First-principles data

When AlMoV₄ (P4/mmm, no. 123) (under 4 GPa) is calculated with HISS, the theoretical band gap is 0.00 eV. When Sc₃YO₆ (R-3, no. 148) is calculated with PBEsol, the theoretical band gap is 4.18 eV. We ran HSE12s on Li3Ga (Fm-3m) and found that its theoretical band gap is 0.00 eV. We ran HSE06 on BaGaBO3F2 (P63/m) (on the lattice of BaAlBO3F2) and found that its theoretical band gap is 7.35 eV.